gas-phase dissociative ionization e⁻ + TeMe → Te⁺ + CH3 + 2 e⁻
functional: B2GP-PLYP-D3(BJ)//ωB97X-D3(BJ)
remark: not checked against measurements
thermodynamic energy threshold E_thr at 0 K: 11.08 eV

the gas-phase ion-pair formation e⁻ + TaF(NH2) → Ta(NH2)⁺ + F⁻ + e⁻
functional: r²SCAN-D4//ωB97X-D3(BJ)
remark: not checked against measurements; a ground state's spin is unsure
thermodynamic energy threshold E_thr at 0 K: 10.14 eV

dissociative electron capture by gaseous CH₂FCH₂F to give CH₂FCH₂ + F⁻, parent molecule: 1,2-difluoroethane
functional: ωB97M-V//ωB97X-D3(BJ)
remark: not checked against measurements
thermodynamic energy threshold E_thr at 0 K: 1.46 eV

H⁻ formation from gaseous BH(NH₃) by electron-induced ion-pair dissociation, leaving B(NH₃)⁺
functional: r²SCAN-D4//ωB97X-D3(BJ)
remark: not checked against measurements; a ground state's spin is unsure
thermodynamic energy threshold E_thr at 0 K: 9.21 eV

the gas-phase dissociative electron attachment e⁻ + CHBrI2 → CHI2⁻ + Br
functional: r²SCAN-D4//ωB97X-D3(BJ)
remark: not checked against measurements
thermodynamic energy threshold E_thr at 0 K: 0.54 eV

Cl⁻ formation from gaseous HfCl₃(OCH₂CF₃) by electron-induced ion-pair dissociation, leaving a rearranged HfCl₂(OCH₂CF₃)⁺ fragment
functional: B2GP-PLYP-D3(BJ)//ωB97X-D3(BJ)
remark: not checked against measurements
thermodynamic energy threshold E_thr at 0 K: 8.46 eV

the gas-phase dissociative electron attachment e⁻ + AlMeCl → AlCl⁻ + CH3
functional: ωB97M-V//ωB97X-D3(BJ)
remark: not checked against measurements
thermodynamic energy threshold E_thr at 0 K: 1.32 eV

gas-phase dissociative electron attachment e⁻ + nHexNH2 → CH3CH2CH2CH2CH2CH2NH⁻ + H, parent molecule: hexylamine
functional: PBE0-D3(BJ)//ωB97X-D3(BJ)
remark: not checked against measurements
thermodynamic energy threshold E_thr at 0 K: 3.52 eV

dissociative electron capture by gaseous HfH₃ to give HfH₂ + H⁻
functional: CCSD(T)//ωB97X-D3(BJ)
remark: not checked against measurements
thermodynamic energy threshold E_thr at 0 K: 2.40 eV

the gas-phase dissociative ionization e⁻ + MgEt(NH2) → Mg(NH2)⁺ + C2H5 + 2 e⁻
functional: r²SCAN-D4//ωB97X-D3(BJ)
remark: not checked against measurements
thermodynamic energy threshold E_thr at 0 K: 9.28 eV

the gas-phase dissociative ionization e⁻ + Mo(iPr)Cl5 → MoCl5 + iPr⁺ + 2 e⁻
functional: B2GP-PLYP-D3(BJ)//ωB97X-D3(BJ)
remark: not checked against measurements
thermodynamic energy threshold E_thr at 0 K: 8.02 eV

gas-phase dissociative electron attachment e⁻ + GaMe2(NEt2) → GaMe2 + NEt2⁻
functional: r²SCAN-D4//ωB97X-D3(BJ)
remark: not checked against measurements
thermodynamic energy threshold E_thr at 0 K: 2.53 eV

electron-impact ion-pair formation from gas-phase Ru(O₂CH) giving Ru⁺ + O₂CH⁻
functional: PBE0-D3(BJ)//ωB97X-D3(BJ)
remark: not checked against measurements; an atom's spin-orbit lowering may be too small
thermodynamic energy threshold E_thr at 0 K: 7.53 eV

gas-phase dissociative electron attachment e⁻ + AuCl(PMe3) → Au(PMe3)⁻ (as loosely held pieces) + Cl
functional: ωB97M-V//ωB97X-D3(BJ)
remark: not checked against measurements
thermodynamic energy threshold E_thr at 0 K: 3.65 eV

the gas-phase dissociative ionization e⁻ + Si2Cl6 → Si(SiCl3)Cl2⁺ + Cl + 2 e⁻
functional: PBE0-D3(BJ)//ωB97X-D3(BJ)
remark: not checked against measurements
thermodynamic energy threshold E_thr at 0 K: 12.10 eV

gas-phase dissociative electron attachment e⁻ + InMe2(acac) → InMe(acac)⁻ + CH3, acac: acetylacetonato
functional: ωB97M-V//ωB97X-D3(BJ)
remark: not checked against measurements
thermodynamic energy threshold E_thr at 0 K: 1.30 eV

gas-phase ion-pair formation e⁻ + Ni(CO)3(NMe3) → Ni(CO)2(NMe3)⁻ + CO⁺ + e⁻
functional: B2GP-PLYP-D3(BJ)//ωB97X-D3(BJ)
remark: not checked against measurements; the double hybrid and the other functionals disagree; spin-contaminated
thermodynamic energy threshold E_thr at 0 K: 17.66 eV

NiPr₂⁻ + HfCl₃ fragmentation channel in DEA to gaseous HfCl₃(NiPr₂)
functional: ωB97M-V//ωB97X-D3(BJ)
remark: not checked against measurements
thermodynamic energy threshold E_thr at 0 K: 3.60 eV

gas-phase dissociative ionization e⁻ + SiH2(OtBu) → SiH(OtBu) + H⁺ + 2 e⁻
functional: PBE0-D3(BJ)//ωB97X-D3(BJ)
remark: not checked against measurements
thermodynamic energy threshold E_thr at 0 K: 16.05 eV

EI fragmentation Se(NH₂)₂ + e⁻ → [NH₂]⁺ + Se(NH₂) + 2e⁻ (gas phase)
functional: CCSD(T)//ωB97X-D3(BJ)
remark: not checked against measurements
thermodynamic energy threshold E_thr at 0 K: 13.45 eV

the gas-phase dissociative ionization e⁻ + GeF(dmamp) → GeF⁺ + dmamp + 2 e⁻, dmamp: 1-dimethylamino-2-methyl-2-propoxo
functional: PBE0-D3(BJ)//ωB97X-D3(BJ)
remark: not checked against measurements
thermodynamic energy threshold E_thr at 0 K: 12.08 eV

dissociative electron capture by gaseous SiOI₂ to give SiI₂ + O⁻
functional: B2GP-PLYP-D3(BJ)//ωB97X-D3(BJ)
remark: not checked against measurements
thermodynamic energy threshold E_thr at 0 K: 4.14 eV

the gas-phase dissociative ionization e⁻ + SnH → Sn⁺ + H + 2 e⁻
functional: B2GP-PLYP-D3(BJ)//ωB97X-D3(BJ)
remark: not checked against measurements
thermodynamic energy threshold E_thr at 0 K: 9.51 eV

gas-phase ion-pair formation e⁻ + MoCp2(OH) → MoCp(OH)⁺ + Cp⁻ + e⁻
functional: PBE0-D3(BJ)//ωB97X-D3(BJ)
remark: not checked against measurements
thermodynamic energy threshold E_thr at 0 K: 7.44 eV